A substitutional Mn impurity at the Ga site adjacent to Li in an interstitial position in hexagonal gallium nitride (charge +1, spin 2, about C1 symmetry, nucleus: Ga with 4 N at 1.93 to 1.99 Å, 3.06 Å from the atom with the most spin) was studied in r2SCAN on HSE06 geometries (remark: the isotropic part lacks core polarization; in a test radical the isotropic part was over 25% off the all-electron value), where its gallium-69 contact hyperfine constant equals 18.0 MHz and its b(⁶⁹Ga) (axial hf term, A∥ = a + 2b) equals 1.09 MHz.
Be on Ga's site next to a vacancy of Ga in beta-Ga2O3 (C2/m) (charge -1, spin 1/2, on the Ga site with 4 O at a mean 1.84 Å and the Ga site with 6 O at a mean 2.00 Å, about C1 symmetry, nucleus: Ga with 4 O at 1.81 to 1.85 Å, 4.07 Å from the atom with the most spin) was studied in DFT-HSE06 (remark: this charge is never the stable one; the ground state is unsure; the isotropic part lacks core polarization), where its gallium-69 contact hyperfine constant equals 4.54 MHz and its b(⁶⁹Ga) (axial hf term, A∥ = a + 2b) equals 0.85 MHz.